Calculations on monoclinic MnGa₂O₄ (space group C2/m) with SevenNet-l3i5 (machine-learned potential) (remark: not the ground state; without LO-TO splitting) yield a maximum zone-center phonon frequency (no LO-TO splitting) of 607 cm^-1.
Calculations on Ta2Ti3Pt3 (space group Cmmm) with r²SCAN yield an E_f of -0.65 eV/atom.
With HSE06, we obtain for the (1 1 0) facet of tetragonal Sn₅As₄P (space group I4/mmm) (11.3-Å-thick slab) (remark: doubtful: it includes the strain energy of another functional's geometry) a surface energy per unit area of 0.31 J m-2.
With PBEsol, we obtain for a 2D slab of TaMo₃S₄Se₄ (remark: doubtful) a work function of 5.43 eV.
Calculations on ScCoPt2 (space group P4/mmm) with HISS yield a calculated VBM–CBM gap of 0.00 eV.
With r²SCAN, we obtain for Re at the Sb position (next to 6 Se) in rhombohedral Sb₂Se₂Te (space group R3m) (Re doping level: 25%) (remark: doubtful) a total magnetization of the cell of 0.167 μ_B and a max. atomic spin moment ms of 0.135 μ_B.
Calculations on the (11-20) surface of TlMnSbI6 (space group P312) (11.3 Å film) with r²SCAN yield an E_vac − E_VBM of 6.13 eV.
With HSE06, we obtain for tetragonal Fr₂VOF₅ (space group I4mm) an a of 6.512 Å, a cell parameter along the c axis of 9.510 Å, a D_calc of 5.006 g cm⁻³, an average nearest-neighbour interatomic distance of 2.116 Å and a minimum interatomic distance of 1.591 Å.
With r²SCAN, we obtain for the (1 0 0) facet of monoclinic Fe₃Pt₄Ni₂ (space group C2/m) (3.9-Å-thick slab) an average nearest-neighbour interatomic distance of 2.471 Å, a film thickness measured between the outermost atomic centers of 2.583 Å and a minimum interatomic distance of 2.333 Å.
With r2SCAN+D3(BJ), we obtain for a 2D slab of monoclinic Hf₃Zr₂S₂Se₈ (space group Cm) (number of layers: 2) (remark: doubtful) an effective mass of electrons of 0.40 m0.
With r²SCAN, we obtain for a neutral vacancy on the Ag sublattice (site 2 of 2) in monoclinic Au₂Ag₃ (space group C2/m) (30-atom supercell) a mean outward NN displacement Δr around the defect of -0.039 Å and a maximum host-atom displacement of 0.089 Å.
With BLYP, we obtain for Fe at the Ni position in γ-Ni₂SiO₄ (1-in-8 replacement) (remark: doubtful: it includes the strain energy of another functional's geometry) a substitutional energy of -0.67 eV.
Calculations on the (1 1 0) facet of cubic MnNi₂Zn (space group Fm3̄m) (8.0-Å-thick slab) with PBEsol yield a surface energy per unit area of 1.98 J m-2.
With OFR2, we obtain for a neutral vacancy on the Mo sublattice in tetragonal MoPt₉Cu₂ (space group P4/mmm) (relative to the pure elements, supercell of 48 atoms) (remark: doubtful: it includes the strain energy of another functional's geometry) an E_form of 1.42 eV.
With r²SCAN, we obtain for Zr substituting for Ta in ScSiGeTaO8 (space group I-4m2) (1 in 4) an a of 6.587 Å, a cell parameter along the c axis of 6.082 Å, an average nearest-neighbor distance at the 8-coordinate dopant site of 2.218 Å and a ΔV_atom/V_atom of 1.411 %.
With r²SCAN, we obtain for the (1 0 1) facet of tetragonal HfTi₂Ge₂ (space group P4/mbm) (12.2-Å-thick slab) a surface energy per unit area of 2.17 J m-2.